Experimentally, bulk CuInSe2 (chalcopyrite, I-42d) has a band gap of 1.02 eV (approximate). We ran HSEsol on a (110)-oriented surface of α-CuInSe2 (thickness t = 8.1 Å) and found that its computed band gap is 1.5 eV.